Simulation summary

| Compound | Space group | Case | Theory | Remark | Surface energy [J/m2] |
|---|---|---|---|---|---|
| Cl6 Nb2 Zr1 | P-1 | (10-3) surface plane | r2SCAN+rVV10 | - | 0.26 |
| Ag4 In2 Mg13 Pb1 Te20 | P1 | (22-1) surface plane | r2SCAN+rVV10 | may be polar | 0.45 |
| Be1 O4 Sr3 | R-3c | (01-15) surface plane | DFT (r2SCAN) | may be polar | 1.11 |
| IrCu2Zn | Cmcm | (110) surface | DFT (r2SCAN) | - | 1.58 |
| F1 La2 N1 Se1 | P2₁/m | (10-1) surface plane | DFT (r2SCAN) | - | 0.68 |
| O2 Sc1 Tl1 | R-3m | (10-17) surface plane | DFT (r2SCAN) | - | 0.25 |
| Cd1 Sc2 Te4 | Fd-3m | (100) surface plane | r2SCAN+rVV10 | may be polar | 0.59 |
| Sn₃O₄ (tritin tetroxide) | P2₁/c | (100) surface plane | r2SCAN+rVV10 | - | 0.21 |
| B27-titanium monoboride | - | (301) surface plane | DFT (r2SCAN) | - | 3.27 |
| Ba6 Bi3 Ca1 K1 Te3 | R3 | (01-12) surface plane | r2SCAN+rVV10 | - | 0.54 |
| Cu1 Na1 Sn1 Te2 | Pnma | (101) surface plane | r2SCAN+rVV10 | - | 0.28 |
| CdI2-type silicon disulfide | P-3m1 | (0001) surface plane | r2SCAN+rVV10 | - | 0.15 |
| Mn₃(AsO₄)₂ (manganese(II) arsenate) | P4₃32 | (210) surface plane | r2SCAN+U | - | 0.83 |
| Cd1 N6 Sn3 Zn2 | I-4 | (105) surface plane | r2SCAN+rVV10 | may be polar | 1.94 |
| Ag7 Cr1 O12 | F-43m | (100) surface plane, spin-restricted | DFT (r2SCAN) | - | 0.74 |
| Fe2 Ga2 S5 | P6₃/mmc | (0001) surface plane | r2SCAN+rVV10 | - | 0.13 |